{"formula": "CdGaSbS", "sg": "R3m", "case": "-2.4% equibiaxial strain in (112̄0), other strain components zero", "xc": "PET-MAD-S 1.6 (machine-learned potential)", "ΔE vs. the undeformed cell [meV per atom]": 12.45, "average in-plane normal stress (+ tensile, − compressive) [GPa]": -3.239}
{"formula": "InGeSbSe4", "sg": "R3m", "case": "+6.75% shear strain between [11-20] and [0001]", "xc": "r²SCAN+rVV10", "ΔE vs. the undeformed cell [meV per atom]": 5.868, "shear stress τ [GPa]": 1.061}
{"formula": "Pb₂Sn₂SSe₃", "sg": "Pmm2", "case": "+1.5% uniaxial deformation along [010], cell otherwise fixed", "xc": "r²SCAN", "ΔE vs. the undeformed cell [meV per atom]": 2.346, "uniaxial stress (+ tensile, − compressive) [GPa]": 1.734}
{"formula": "MgCd2ZnO4", "sg": "R3m", "case": "+3.6% shear strain between [0001] and [11-20]", "xc": "PBEsol", "ΔE vs. the undeformed cell [meV per atom]": 0.843, "shear stress τ [GPa]": 0.544}
{"formula": "Rb₂AuCuSe₂", "sg": "C2/m", "case": "uniaxial strain ∥ [100]: +2%", "xc": "PET-MAD-S 1.6 (machine-learned potential)", "ΔE vs. the undeformed cell [meV per atom]": 1.187, "uniaxial stress (+ tensile, − compressive) [GPa]": 0.546}
{"formula": "InAl₂N₃", "sg": "P3m1", "case": "uniaxial strain ∥ [0001]: +2%", "xc": "WC", "ΔE vs. the undeformed cell [meV per atom]": 4.965, "uniaxial stress (+ tensile, − compressive) [GPa]": 6.764}
{"formula": "Ga₃AlN₃P", "sg": "R3m", "case": "biaxially strained by +1% in the (0001) plane", "xc": "MACE-MPA-0 (machine-learned potential)", "ΔE vs. the undeformed cell [meV per atom]": 1.980, "average in-plane normal stress (+ tensile, − compressive) [GPa]": 2.322}
{"formula": "In₂GaP₃", "sg": "P3m1", "case": "biaxially strained by -1.5% in the (0001) plane", "xc": "PET-OMat-S (machine-learned potential)", "ΔE vs. the undeformed cell [meV per atom]": 4.795, "average in-plane normal stress (+ tensile, − compressive) [GPa]": -2.135}